Simulation summary

the gas-phase dissociation Sn(nBu)Cl2 → Sn(nBu)Cl + Cl by PBE0-D3(BJ)//ωB97X-D3(BJ) (remark: not checked against measurements) -> bond dissociation energy at 0 K 2.63 eV
splitting of a free AlI2 molecule into neutral AlI and I fragments by PBE0-D3(BJ)//ωB97X-D3(BJ) (remark: not checked against measurements) -> bond dissociation energy at 0 K 1.84 eV
gas-phase dissociation AlMe3(CO) → AlMe2(CO) + CH3 by CCSD(T)//ωB97X-D3(BJ) (remark: not checked against measurements) -> bond dissociation energy at 0 K 3.16 eV
splitting of a free IrI(CO)2 molecule into neutral Ir(CO)2 and I fragments by ωB97M-V//ωB97X-D3(BJ) (remark: not checked against measurements; includes a large, rough spin-orbit shift) -> bond dissociation energy at 0 K 2.56 eV
splitting of a free SO(OH)2 molecule into neutral S(OH)2 and O fragments, parent molecule: sulfurous acid by ωB97M-V//ωB97X-D3(BJ) (remark: not checked against measurements) -> bond dissociation energy at 0 K 4.92 eV
splitting of a free MnOBr2 molecule into neutral MnOBr and Br fragments by r2SCAN-D4//ωB97X-D3(BJ) (remark: not checked against measurements) -> bond dissociation energy at 0 K 2.99 eV
splitting of a free LaI3 molecule into neutral LaI2 and I fragments by CCSD(T)//ωB97X-D3(BJ) (remark: not checked against measurements) -> bond dissociation energy at 0 K 3.85 eV
splitting of a free ZrCl(OH) molecule into neutral Zr(OH) and Cl fragments by PBE0-D3(BJ)//ωB97X-D3(BJ) (remark: not checked against measurements; a ground state's spin is unsure) -> bond dissociation energy at 0 K 5.37 eV
the gas-phase dissociation GaMe2(CH2SiMe3) → GaMe2 + CH2SiMe3 by PBE0-D3(BJ)//ωB97X-D3(BJ) (remark: not checked against measurements) -> bond dissociation energy at 0 K 3.20 eV
the gas-phase dissociation GeCl3(OPh) → GeCl2(OPh) + Cl by PBE0-D3(BJ)//ωB97X-D3(BJ) (remark: not checked against measurements) -> bond dissociation energy at 0 K 3.78 eV
gas-phase dissociation Bi(NMe2) → Bi + NMe2 by B2GP-PLYP-D3(BJ)//ωB97X-D3(BJ) (remark: not checked against measurements; a ground state's spin is unsure) -> bond dissociation energy at 0 K 1.61 eV
gas-phase dissociation SnMeBr → SnBr + CH3 by ωB97M-V//ωB97X-D3(BJ) (remark: not checked against measurements) -> bond dissociation energy at 0 K 2.34 eV